Computed values

When SiGe (space group Pmma) (+2.4% biaxial strain in the (100) plane) is calculated with GFN1-xTB (tight binding), the frequency of the lowest Γ-point optical mode (negative values denote imaginary frequencies) is 88.37 1/cm. We ran DFT-LDA on tetragonal Ge₃Si (space group P4̄m2) (-2% biaxial strain in the (100) plane) and found that its computed smallest valence-to-conduction band gap at the same k-point is 0.258 eV. We ran GGA-PBEsol on cubic perovskite CaHfO3 (space group Pm-3m) (at 6 GPa) and found that its V/N is 13.0 A^3/atom. In the lab, InN (P63mc) shows a formation enthalpy of -4.2 kcal/mol (298 K). We ran AM05 on wurtzite InN (space group P63mc) and found that its E_f is -0.06 eV/atom. We ran GGA-PBEsol on rhombohedral zinc metagermanate (space group R32) and found that its theoretical density is 6.266 g/cc, its mean nearest-neighbour (NN) spacing is 1.929 Å, its unit-cell edge length a is 5.061 Å, its c-axis lattice parameter is 13.33 Å and its average nearest-neighbor distance at the 6-coordinate Ge site is 1.927 Å. When orthorhombic LiFeF₄ (space group Cmmm) is calculated with LAK (remark: not the ground state), the largest atomic spin magnetic moment is 4.299 μ_B. When tetragonal EuPd₂Sn₂ (space group P4/nmm) is calculated with GGA-PBEsol, the V/N is 22.0 A^3/atom. We ran r²SCAN on tetragonal VWO₅ (space group I4mm) and found that its E_f is -2.25 eV/atom.